DFT results

Within r²SCAN, Co$_2$Nb$_2$GeSi [Pmc2$_1$, No. 26] is found to have a lattice parameter along the a axis of 3.677 angstrom, a unit-cell parameter b of 7.059 angstrom, a lattice constant c of 6.263 angstrom, a calculated density of 8.262 g/cc and an average nearest-neighbor distance ⟨d$_{NN}$⟩ of 2.405 angstrom.